{"compound": "LaYO3", "space_group": "R-3", "method": "HSE06", "computed least direct gap [eV]": 5.92, "density [g/cm³]": 5.74}
{"compound": "Al1 F9 In2", "space_group": "P321, no. 150", "method": "r2SCAN", "computed least direct gap [eV]": 5.66}
{"compound": "Bi1 I1 Mg2", "space_group": "I-42d, no. 122", "method": "HSE06", "computed least direct gap [eV]": 1.62, "computed band gap with spin-orbit coupling [eV]": 1.14}
{"compound": "As1 Cd1 Cl2 Ge1 In1 Se1", "space_group": "P-3m1, no. 164", "method": "HSE06", "computed least direct gap [eV]": 1.40}
{"compound": "thortveitite-type In2Si2O7", "method": "HSE06", "computed least direct gap [eV]": 4.79}
{"compound": "ScSbSe3", "space_group": "R3m", "method": "HSE06", "computed least direct gap [eV]": 1.24}
{"compound": "Ag6 B1 Ge4 P13 Si4", "space_group": "I-4, no. 82", "method": "r2SCAN", "computed least direct gap [eV]": 0.36}
{"compound": "Ag2VO2(AsO4)", "space_group": "P-1", "method": "HSE06", "computed least direct gap [eV]": 2.96, "computed band gap with spin-orbit coupling [eV]": 2.89}
{"compound": "ordered MgTe0.8S0.2", "space_group": "I-4m2, no. 119", "method": "HSE06", "computed least direct gap [eV]": 3.06}
{"compound": "O4 Pt1 Sn1", "space_group": "P2/m, no. 10", "method": "HSE06", "computed least direct gap [eV]": 1.54}
{"compound": "N2 Sn1 Zr1", "space_group": "R-3m, no. 166", "method": "HSE06", "computed least direct gap [eV]": 1.17, "computed band gap with spin-orbit coupling [eV]": 0.32, "density [g/cm³]": 7.02, "energy above competing phases [meV/atom]": 446}
{"compound": "Ga1 Si1 Te1", "space_group": "R-3m, no. 166", "method": "HSE06", "computed least direct gap [eV]": 1.52}
{"compound": "Al6 Ca3 Mg1 O13", "space_group": "R3m, no. 160", "method": "r2SCAN", "computed least direct gap [eV]": 4.55}
{"compound": "Hg3 O12 Sr1 Ti4", "space_group": "P6_3/mcm, no. 193", "method": "HSE06", "computed least direct gap [eV]": 3.06}
{"compound": "Sb2 Si1 Zn1", "space_group": "I-42d, no. 122", "method": "r2SCANh", "computed least direct gap [eV]": 1.43, "computed band gap with spin-orbit coupling [eV]": 1.06, "density [g/cm³]": 5.12, "energy above competing phases [meV/atom]": 44}
{"compound": "Al3 Cu5 Ga2 O10", "space_group": "R-3m, no. 166", "method": "HSE06", "computed least direct gap [eV]": 3.91, "computed band gap with spin-orbit coupling [eV]": 2.93}
{"compound": "I3 Sc1", "space_group": "R-3c, no. 167", "method": "HSE06", "computed least direct gap [eV]": 2.54}
{"compound": "AgF", "space_group": "Pm-3m", "experiment": "AgF (Fm-3m): smallest direct gap 4.63 eV (single crystal, direct transition at zone centre)", "method": "HSE06", "computed least direct gap [eV]": 2.28}
{"compound": "Al1 Ba1 La1 O4", "space_group": "P2_12_12_1, no. 19", "method": "HSE06", "computed least direct gap [eV]": 6.07}
{"compound": "Gd1 Nb3 O6", "space_group": "P6_322, no. 182", "method": "HSE06", "computed least direct gap [eV]": 2.15, "computed band gap with spin-orbit coupling [eV]": 2.05}
{"compound": "B3 C3 Li1 Mg1", "space_group": "P6_322, no. 182", "method": "HSE06", "computed least direct gap [eV]": 1.69}
{"compound": "B1 La1 O3", "space_group": "Cmcm, no. 63", "method": "HSE06", "computed least direct gap [eV]": 6.14, "computed band gap with spin-orbit coupling [eV]": 6.14}
{"compound": "In2SeS", "space_group": "R3m", "method": "HSE06", "computed least direct gap [eV]": 1.48}
{"compound": "Al1 Gd1 O6 Te1", "space_group": "P-31c, no. 163", "method": "HSE06", "computed least direct gap [eV]": 5.65}